Computed values

DFT (PBEsol) gives the band of the O-H stretch of weakly hydrogen-bonded OH bonded to Ga (one mode per cell) at the reacting site before the step O-H* + MoO2Cl2 → O-MoO2Cl* + HCl on amorphous InGaZnO4 surface model (OH coverage = 6.9 nm⁻²) (cell area 1.2 nm²) (remark: one small patch, and a learned potential made the glass) a mean bond distance of the stretching bonds of 0.985 Å.